Calculated properties

When a 4-layer stack of InSe in AbbA CaaC BccB CbbC stacking (stacking notation starts at the bottom, capitals mark anions) is calculated with optB86b-vdW (remark: not checked against measurements), the mean electrostatic potential at layer 2's atoms minus layer 1's (from the bottom) is 27.5 mV, the mean electrostatic potential at layer 3's atoms minus layer 2's (from the bottom) is 6.2 mV and the mean electrostatic potential at layer 4's atoms minus layer 3's (from the bottom) is -22.0 mV.
When 3C-SiC (space group F-43m) doped with 3.0×10²¹ cm⁻³ As occupying 6.25% of the Si sites (periodic neutral impurities, r2SCAN lattice of the undoped host, spin-orbit coupling neglected) is calculated with r2SCAN (remark: not checked against measurements), the Fermi level above the conduction band edge (undoped host with as many electrons in rigid bands) is 0.960 eV and the density of states at the Fermi level (undoped host with as many electrons in rigid bands) is 5.6e+21 per eV per cm³.